Q: What does transition-state theory on rev-vdW-DF2//r²SCAN+rVV10 give for the reaction [C3H3N2]H* + HfCl4 → [C3H3N2]HfCl3* + HCl at a full inhibitor layer of imidazole (bound by imidazole + OH* → C3H3N2* + H2O; 3.3 per nm²) on amorphous HfO₂ surface bearing 6.7 OH groups per nm² (10 Pa gas pressure, 1.19 nm² cell) (remark: not checked against measurements; an unconfirmed saddle; one patch of a glass that a learned potential made; with estimated vibrations)?
A: The log10 of the net rate per site in s⁻¹, ignoring competing reactions (150 °C) is -10.6, the log10 of the net rate per site in s⁻¹, ignoring competing reactions (250 °C) is -6.1 and the log10 of the net rate per site in s⁻¹, ignoring competing reactions (350 °C) is -3.0.

Q: What does transition-state theory on r²SCAN+rVV10 give for the reaction N-H* + MoF6 → N-MoF5* + HF on TiN(111), with a full layer of NH in the places of the next N (0.93 nm² cell, gas at 10 Pa) (remark: this method missed its lab check on sticking probabilities; crowded by its periodic images; the adsorbed molecule is an ion)?
A: The log10 of the net rate per site in s⁻¹, ignoring competing reactions (150 °C) is -7.9, the log10 of the net rate per site in s⁻¹, ignoring competing reactions (250 °C) is -4.3, the log10 of the net rate per site in s⁻¹, ignoring competing reactions (350 °C) is -1.9 and the log10 of the net rate per site in s⁻¹, ignoring competing reactions (450 °C) is -0.1.